Simulation summary

optB88-vdW gives CuInTeS (space group No. 9) (remark: doubtful: it includes the strain energy of another functional's geometry) an enthalpy of mixing ΔH_mix from the I-42d end members CuInS2 and CuInTe2 of 20.29 meV atom⁻¹.